Simulation summary

Within TASK, BaHfS$_3$ (barium hafnium sulfide) in R$\bar{3}$ is found to have an optical transition energy (median) of 7.144 eV.